Computed values

When the (001) face of cadmium selenide [#136] (thickness t = 8.6 Å) is calculated with N12, the electron affinity is 4.0 eV. Experiment gives CdSe (wurtzite, P63mc) an electron affinity of 4.95 eV (300 K).
When the (100) face of Cs₅F₄Cl [#12] (thickness t = 12.5 Å) is calculated with EV93, the electron affinity is 1.1 eV.
When the (11-20) surface of Na4AgI5 [R-3m] (8.9 Å film) is calculated with HSE, the electron affinity is 2.4 eV.
When the (100) surface of MgAl2GeN4 [I-42m] (4.5 Å film) is calculated with HSE, the electron affinity is 6.1 eV.
We ran GGA-PBEsol on the (001) face of InSeO₃F [#2] (thickness t = 13.1 Å) and found that its electron affinity is 4.0 eV.
When the (100) face of Li₂BaGeO₄ [#121] (thickness t = 10.8 Å) is calculated with HSE, the electron affinity is 2.3 eV.
When a (100)-cut slab of AgBS₂ (around 13 Å in thickness, indices relative to the ordered structure's axes, outermost S exchanged for O) is calculated with HISS, the electron affinity is 3.9 eV.
When a two-dimensional (2D) nanosheet of beta-arsenic tritelluride (2-layer stack) is calculated with LDA, the electron affinity is 4.5 eV.
When the (010) surface of Bi3TeSe3 [P21/m] (8.1 Å film) is calculated with GGA-PBEsol, the electron affinity is 4.4 eV.
When the (11-20) surface of PbSnPo2 [R-3m] (4.6 Å film) is calculated with HISS, the electron affinity is 3.7 eV.
When the (101̄1) face of Li₄BaBi₂ [#166] (thickness t = 12.4 Å) is calculated with SCAN+rVV10, the electron affinity is 2.3 eV.
When the (110) face of LiTlZnSe₂ [#12] (thickness t = 11.6 Å) is calculated with HSE, the electron affinity is 3.3 eV.
When the (112̄0) face of BaVAsO₆ [#149] (thickness t = 10.0 Å) is calculated with WC, the electron affinity is 5.0 eV.
When the (11-20) surface of BaRhBiO6 [P312] (8.1 Å film) is calculated with GGA-PBEsol, the electron affinity is 5.9 eV.
When the (010) face of Cd₃SSe₂ [#9] (thickness t = 12.7 Å) is calculated with r²SCAN, the electron affinity is 4.4 eV.
We ran HSE on a neutral F vacancy defect (VF) in a sheet of zirconium tetrafluoride (40-atom supercell) and found that its electron affinity is 3.4 eV.
When a neutral Zn vacancy defect (VZn) in a sheet of PbZnTe₂ (36-atom supercell) is calculated with HSE (remark: doubtful), the electron affinity is 5.7 eV.
We ran r²SCAN+rVV10 on the (112̄0) face of Pb₃Sn₂Se₄Te [#160] (thickness t = 8.6 Å) and found that its electron affinity is 3.6 eV.
We ran HSE on the (0001) surface of Fr2ThI6 [P-3m1] (13.7 Å film) and found that its electron affinity is 2.3 eV.
We ran HSE on a neutral C vacancy defect (VC) in a sheet of NiCuC₄N₄ (20-atom supercell) and found that its electron affinity is 5.6 eV.
When a sheet of GaAlS3 [Cmc21] (2 layers) is calculated with TASK, the electron affinity is 3.1 eV.
When the (100) face of CaMgTaN₃ [#11] (thickness t = 11.5 Å) is calculated with HSE, the electron affinity is 1.8 eV.
When a two-dimensional (2D) nanosheet of PdGeS₃ [#36] (1-layer slab) is calculated with r²SCAN+rVV10, the electron affinity is 4.8 eV.
When a two-dimensional (2D) nanosheet of SiBiTe₃ is calculated with MS0, the electron affinity is 3.9 eV.